Simulation summary

With DFT-r2SCAN, we obtain for a neutral Ag-on-Ga antisite in AgGaSe2O8 [C2/m] (48-atom cell, from the pure elements) a defect formation enthalpy ΔHf of 5.65 eV.
With MACE-MPA-0 (machine-learned potential), we obtain for neutral C_i in Al2Hf6N [Fm-3m, no. 225] (36 atoms per supercell, pure elements as reference) a defect formation enthalpy ΔHf of -0.21 eV.
With MACE-MPA-0 (machine-learned potential), we obtain for neutral Vac_Ti in InPt6Ti [P4/mmm, no. 123] (32 atoms per supercell, pure elements as reference) a defect formation enthalpy ΔHf of 4.38 eV.
With PET-OMat-S (machine-learned potential), we obtain for neutral Vac_Ag in RhAgCaH6 [F-43m, no. 216] (72 atoms per supercell, pure elements as reference) a defect formation enthalpy ΔHf of -0.06 eV.
Calculations on neutral As_Al (site 2 of 5) in Al5Ga2P5As2 [Cm, no. 8] (28 atoms per supercell, pure elements as reference) with MACE-MPA-0+D3(BJ) (machine-learned potential) yield a defect formation enthalpy ΔHf of 2.36 eV.
With DFT-r2SCAN, we obtain for neutral Vac_Ca in CdPdCa [Pnma, no. 62] (24 atoms per supercell, pure elements as reference) a defect formation enthalpy ΔHf of 2.68 eV.
Calculations on a neutral Se vacancy (next to 5 Pb and 1 Sn) in Pb3SnSe4 [I4/mmm] (32-atom cell, from the pure elements) with r2SCAN+rVV10 yield a defect formation enthalpy ΔHf of 2.48 eV.
With DFT-HSE06, we obtain for neutral Sn_Pd in SnPd2Y [P63/mmc, no. 194] (32 atoms per supercell, pure elements as reference) (remark: doubtful: it includes the strain energy of another functional's geometry) a defect formation enthalpy ΔHf of 1.46 eV.